First-principles data

Ni5Ge3 (#15) was studied in DFT (r2SCAN), where its heat of formation equals -0.27 eV per atom.
Within DFT (r2SCAN), a neutral vacant Zn site (Va_Zn) in Hf2Pd3Zn (#164) is found to have a change in net magnetic moment per vacancy of 0.00 μ_B.